Crystal, Case, Method, Remark, Result
gaseous Co(CO)(NO)(NCMe), name: (acetonitrile)(carbonyl)(nitrosyl)cobalt, ωB97M-V//ωB97X-D3(BJ), not checked against measurements; spin-contaminated; the ion is at best metastable, EA_adiab 0.25 eV; anion VDE 0.48 eV
gaseous HCOF, name: formyl fluoride, B2GP-PLYP-D3(BJ)//ωB97X-D3(BJ), not checked against measurements; the ion is at best metastable, EA_adiab -0.62 eV; anion VDE 0.71 eV
gaseous BCl2(NHMe), name: dichloro(methylamino)borane, B2GP-PLYP-D3(BJ)//ωB97X-D3(BJ), not checked against measurements; the ion is at best metastable; a dipole-bound anion wouldn't show in this basis, EA_adiab -0.70 eV
gaseous Zn(NH2)2, name: diamidozinc, B2GP-PLYP-D3(BJ)//ωB97X-D3(BJ), not checked against measurements; the ion is at best metastable, EA_adiab -0.28 eV; anion VDE 0.42 eV